DFT results

We ran PBEsol Born charges on the cell's unreacted Si-H bonds (4, held in place) around the step O-H* + Hf(NEtMe)4 → O-Hf(NEtMe)3* + HNEtMe on 2×1-reconstructed (100) face of silicon with each row consisting of identically oriented OH–Si–Si–H dimers (lateral cell size 1.2 nm²) (remark: not checked against measurements; rough, from few k-points) and found that its total IR absorption intensity of these bonds' stretches in the step's initial state (E-field along the surface normal) is 55 km/mol.